Calculations on Mn<sub>2</sub>CuNiSe<sub>4</sub> in P-42m, no. 111 with optB88-vdW yield a magnetization M of 0.88 μB per atom.

Calculations on TiV<sub>3</sub>S<sub>5</sub>Te<sub>3</sub> in P3m1, no. 156 with DFT-LDA yield a magnetization M of 0.17 μB per atom.

Calculations on VIr<sub>4</sub>Ge<sub>3</sub> in I4/mmm, no. 139 with SCAN yield a magnetization M of 0.24 μB per atom.

Calculations on Pt<sub>2</sub>Ni in Immm, no. 71 (FM) with DFT (r2SCAN) yield a magnetization M of 0.57 μB per atom.

With BLYP+SOC, we obtain for UPtGe in P-62m, no. 189 a magnetization M of 0.66 μB per atom.

With HSE03, we obtain for MoV<sub>3</sub>O<sub>8</sub> in P2/m, no. 10 a magnetization M of 0.33 μB per atom.

Calculations on MgMnCu<sub>4</sub>Zn<sub>2</sub> in P4/mmm, no. 123 ((100) in-plane biaxial strain of +3%, no out-of-plane cell relaxation) with DFT (r2SCAN) yield a magnetization M of 0.00 μB per atom.

Calculations on Ba<sub>2</sub>UCoS<sub>6</sub> in Fm-3m, no. 225 with DFT (PBEsol) yield a magnetization M of 0.10 μB per atom.